DFT results

When In_{Cd} in K2CdAsH [P21/m] (1 out of 8) is calculated with OFR2 (remark: doubtful: it includes the strain energy of another functional's geometry), the energy of substitution is 0.8 eV.
When In_{Ga} (11-fold site) in YZnGa5 [P4/mmm] (1 out of 20) is calculated with PET-OMAD-S (machine-learned potential), the energy of substitution is 0.2 eV.
We ran HSE06 on Ti substituting for Ta in Ba3LaTa2O9 [P-3m1] (1 in 6) and found that its energy of substitution is -1.8 eV.
When W_{Ga} in Ti2GaC MAX phase (1 out of 8) is calculated with PBEsol, the energy of substitution is 3.0 eV.
When Mo_{Ga} in cubic GaP (1 out of 16) is calculated with HSE06 (remark: doubtful: it includes the strain energy of another functional's geometry), the energy of substitution is 2.7 eV.
When Zr substituting for Al (site 2 of 2) in CaAl2O4 [P21/m] (1 in 8) is calculated with PET-OMat-S (machine-learned potential), the energy of substitution is 2.3 eV.
When W_{Al} in Cr3Si-type Nb3Al (1 out of 8) is calculated with r2SCAN, the energy of substitution is 0.3 eV.
We ran r²SCAN+SOC on In_{Pd} (site 1 of 5) in MgPd14Sb [P4/mmm] (1 out of 28) (remark: doubtful) and found that its energy of substitution is -1.9 eV.
We ran MS1 on Ta_{In} in InTe [Fm-3m] (1 out of 16) (remark: doubtful: it includes the strain energy of another functional's geometry) and found that its energy of substitution is 1.0 eV.
We ran TM on Cu_{Zn} (site 2 of 2) in Cd2ZnTe3 [P1] (1 out of 4) (remark: doubtful: it includes the strain energy of another functional's geometry) and found that its energy of substitution is 1.2 eV.
When Sb substituting for N (site 5 of 5) in In4GaN5 [R3m] (1 in 15) is calculated with rev-vdW-DF2 (remark: doubtful: it includes the strain energy of another functional's geometry), the energy of substitution is 3.6 eV.
When Sb_{Ta} in Ta2Co [I4/mcm] (1 out of 16) is calculated with r2SCAN, the energy of substitution is 0.6 eV.
When Bi substituting for Ni in NiAl2O4 [I41/amd] (1 in 4) is calculated with WC (remark: doubtful: it includes the strain energy of another functional's geometry), the energy of substitution is 1.2 eV.
When Mo substituting for Al in PdAl2 [Fm-3m] (1 in 32) is calculated with r²SCAN+D3(BJ) (remark: doubtful), the energy of substitution is 2.9 eV.
When Be_{In} in InVO4-V (1 out of 4) is calculated with r2SCAN, the energy of substitution is 0.2 eV.
When Sn_{Al} in NiAs-type AlP (1 out of 36) is calculated with r²SCAN+D3(BJ), the energy of substitution is 1.7 eV.
When S_{As} (site 2 of 5) in InAl5As5Sb [Pm] (1 out of 20) is calculated with MACE-MPA-0 (machine-learned potential), the energy of substitution is -0.6 eV.
We ran vdW-DF on Zn_{Cu} in AgCuIn4 [Fmmm] (1 out of 4) (remark: doubtful: it includes the strain energy of another functional's geometry) and found that its energy of substitution is 0.0 eV.
We ran rSCAN on Ge substituting for Al (site 3 of 3) in CuAl5 [P-3m1] (1 in 20) (remark: doubtful: it includes the strain energy of another functional's geometry) and found that its energy of substitution is 0.6 eV.
When Bi_{Sc} in ScZr3O [Pm-3m] (1 out of 8) is calculated with r²SCAN-L (remark: doubtful: it includes the strain energy of another functional's geometry), the energy of substitution is 0.3 eV.
When W substituting for Mo in Ta3Mo2Rh [P4/mmm] (1 in 8) is calculated with SOGGA, the energy of substitution is 0.2 eV.
When Se_{O} (6-fold site) in Li7TaO6 [R3] (1 out of 24) is calculated with r2SCAN, the energy of substitution is 4.3 eV.
We ran PET-MAD-S 1.6 (machine-learned potential) on C_{Sn} in SnGe2Si5 [Amm2] (1 out of 4) and found that its energy of substitution is 1.1 eV.
When Ti_{Ag} in AgGaTe2 [I-42d] (1 out of 8) is calculated with r2SCAN, the energy of substitution is 0.5 eV.